Computed values

vdW-DF3-opt2 run on YAP (YAlO₃), substitutional P impurity at the O site (P_O) (4-fold site), 8.33% P finished: calculated largest spacing between adjacent energy levels near the Fermi level = 3.268 eV, calculated energy separation between the highest filled and lowest empty states = 0.000 eV
r²SCAN+SOC run on NbS (#156), substitutional Pb impurity at the Nb site (Pb_Nb), 1 in 18 finished: electronic density of states near the Fermi level (within about 0.4 eV) = 0.604 states/eV per atom
HSE12s run on RbKCaH₄(100) slab (#107), 4.4 Å film (remark: doubtful: it includes the strain energy of another functional's geometry) finished: γ_surf = 0.26 J/m2
DFT (r2SCAN) run on Au₃Sb₂ (#72), substitutional Ga impurity at the Sb site (Ga_Sb), 1 in 12 finished: lattice constant a = 6.511 Å, unit-cell parameter b = 11.37 Å, cell parameter along the c axis = 6.020 Å, average distance from the dopant site to its 7 nearest neighbors = 2.730 Å, ΔV_atom/V_atom = -1.088 %
hybrid DFT (HSE06) run on PtPd₃Al₃Ge (#146), substitutional Li impurity at the Pd site (Li_Pd), 1 in 12 finished: electronic density of states near the Fermi level (within about 0.4 eV) = 0.229 states/eV per atom
hybrid DFT (HSE06) run on TaCu₂Zn₃ (#123), neutral Zn on the Ta site (Zn_Ta), 24-atom cell, from the pure elements (remark: doubtful: it includes the strain energy of another functional's geometry) finished: defect formation energy = 0.60 eV
PET-OMAD-S+D3(BJ) (machine-learned potential) run on Ga₂Te₅ (#12) finished: mean atomic volume = 28.1 Å³ per atom
rev-vdW-DF2 run on YCuP, film with its surfaces parallel to the (112̄0) planes, about 8 Å thick (on the ordered crystal's own axes) finished: work function Φ = 4.06 eV